DFT results

Compound; Case; Theory; Remark; Lower limit of log10 of the uptake rate on Cu(111) over that on SiO2 (150 °C); Lower limit of log10 of the uptake rate on Cu(111) over that on SiO2 (350 °C); Upper limit of log10 of the uptake rate on Cu(111) over that on SiO2 (150 °C); Upper limit of log10 of the uptake rate on Cu(111) over that on SiO2 (350 °C)
bare Cu(111) vs. a-SiO2 (4.1 OH/nm²); "initial uptake of methoxo(methyl)bis(methylcyclopentadienyl)hafnium after the inhibitor 3-hexyne (100 Pa; a full layer wherever it stays), precursor pressure of 10 Pa"; transition-state theory on rev-vdW-DF2//r²SCAN+rVV10 (no better than guessing on published processes); "this method missed its lab check on sticking probabilities; first steps on ideal surfaces, not a film's selectivity; one patch of a glass that a learned potential made; the limits are for a further step that takes 1 s or no time; the reference surface relaxed to a lower form; the slab has a lower form; this approach missed its lab check on selectivity; uptake on Cu(111) is rough"; -11.7; -8.3; -3.4; -2.7